Simulation summary

Within PBEsol, the (110) surface of BSb (F-43m) (7.5 Å film) is found to have an IP of 4.8 eV. MgCeLuGe2 (Cmmm) was studied in PBEsol, where its largest local magnetic moment (spin contribution) equals 0.459 Bohr magnetons.